Computed values

At the ωB97M-V//r2SCAN+rVV10 level, the reaction Zr* + 4 F* + 4 CH3COOH(g) → Zr(CH3COO)4(g) + 4 HF(g) at the added Zr atom (originally bonded to 6 F) on β-ZrF4(100) with one added ZrF4 unit (1.54 nm² cell) (remark: r2SCAN+rVV10 missed its lab check on which materials etch) shows an overall reaction energy per atom removed of 2.37 eV.
At the ωB97M-V//r2SCAN+rVV10 level, the etch reaction GaF3(s) + 3 Hdmae(g) → Ga(dmae)3(g) + 3 HF(g) (dmae = 2-dimethylaminoethoxide) of bulk GaF$_3$ crystal in R-3c (remark: only r2SCAN+rVV10 has a lab check's verdict) shows an overall reaction energy per atom removed of 1.94 eV.
At the rev-vdW-DF2//r2SCAN+rVV10 level, the etch reaction 1/2 Ga2O3(s) + 3 CH3SH(g) → Ga(SCH3)3(g) + 1.5 H2O(g) of bulk Ga$_2$O$_3$ crystal in C2/m (remark: only r2SCAN+rVV10 has a lab check's verdict) shows an overall reaction energy per atom removed of 0.40 eV.
According to ωB97M-V//r2SCAN+rVV10, the reaction Zr* + 4 F* + 3 H2(g) → ZrH3F(g) + 3 HF(g) at the added Zr atom (originally bonded to 6 F) on (100) surface of β-ZrF$_4$ with one ZrF$_4$ unit added (1.54 nm² cell) (remark: r2SCAN+rVV10 missed its lab check on which materials etch) has an overall reaction energy per atom removed of 8.76 eV.
According to ωB97M-V//r2SCAN+rVV10, the reaction Mg* + 2 F* + 2 CF3COOH(g) → Mg vacancy + Mg(CF3COO)2(g) + 2 HF(g) at a top Mg atom (originally bonded to 5 F) on MgF2(110) (1.58 nm² cell) (remark: r2SCAN+rVV10 missed its lab check on which materials etch) has an overall reaction energy per atom removed of 5.07 eV.